DFT results

## amorphous InGaZnO4 of low density (5.24 g/cm³), O atom (bonded to 2 Ga and 1 Zn; 3.70 Å from the defect) at an O vacancy holding one H (charge -1; as H on metal; the missing O was bonded to 2 In and 2 Zn; nearest metals In at 1.7 Å, Zn at 1.8 Å, In at 2.1 Å, Zn at 2.3 Å and Ga at 3.4 Å)
r2SCAN results
remark: not checked against measurements; a learned potential made the glass; it may ionize in a larger cell; metals trap two of the electrons, and in HSE06 such forms are almost never as stable as charge +1; without the cell's charged background, about 0.2 eV higher per unit of positive charge; with the core hole its sign may differ
O 1s binding energy shift in the initial-state approximation, relative to the O mean in the pristine film: -0.28 eV
initial-state O 1s core-level shift (CLS) from the same atom's binding energy in the pristine structure: -0.02 eV